First-principles data

According to PBEsol, the (110) surface of InSn (P4/mmm) (11.7 Å film) (remark: doubtful: it includes the strain energy of another functional's geometry) has a surface energy of 0.56 J/m2.